{"formula": "GaAl₅As₆", "sg": "Pmm2", "case": "under biaxial strain of -1.2% in the (001) plane", "xc": "DFT-PBEsol", "static ε_r": 12.1}
{"formula": "CsSiN", "sg": "P4/nmm", "xc": "DFT-PBEsol", "static ε_r": 6.7}